## monoclinic Pt10PdAu [C2/m]
HSE06 results
enthalpy of formation: 0.00 eV per atom

## Sr2AlNbO6 [P4/mmm]
r2SCAN results
remark: doubtful
electron effective mass m*: 0.43 m_e

## orthorhombic W2Ru5Ag [Amm2]
PET-OMAD-S (machine-learned potential) results
mean atomic volume: 14.1 Å3/atom

## hexagonal AlCo3Ge2 [P6/mmm]
r2SCAN results
mean atomic volume: 13.5 Å3/atom

## Y2MgAl [P4/mmm]
rSCAN results
mean atomic volume: 25.3 Å3/atom

## stibnite antimony trisulfide
LDA results
remark: without LO-TO splitting
highest-frequency Γ mode without LO–TO splitting: 322 cm-1

## hexagonal Fr3OI [P6_3/mmc]
PET-MAD-S 1.6+D3(BJ) (machine-learned potential) results
compression modulus: 10 GPa

## tetragonal YPt2Pd [P4/mmm]
r2SCAN results
basal-plane ρλ: 11.01 10⁻¹⁶ Ω m²
ρλ figure of merit for c-axis transport: 13.62 10⁻¹⁶ Ω m²

## rhombohedral CdZn4S4Te [R3m]
MACE-MPA-0 (machine-learned potential) results
mean atomic volume: 23.2 Å3/atom

## orthorhombic CdHgSTe [Pmm2], under biaxial strain of -0.8% in the (001) plane
Stillinger-Weber (force field) results
E(ε) − E(0): 0.677 meV per atom
average in-plane stress (tensile positive): -0.467 GPa

## tetragonal lutetium phosphate [P4/nbm]
ωB97X results
calculated minimum direct band gap: 11.93 eV
measured: LuPO4 (I41/amd): band gap = 8.27 eV (approximate value)

## rhombohedral scandium(III) telluride [R-3c]
DD-r2SCANH+SOC results
calculated E_gap: 0.79 eV